Task: estimate the DFT (r2SCAN) result for orthorhombic NbCuNi$_6$ intermetallic (Cmmm).
Answer: mean distance from Cu to its 12 nearest neighbours 2.512 Å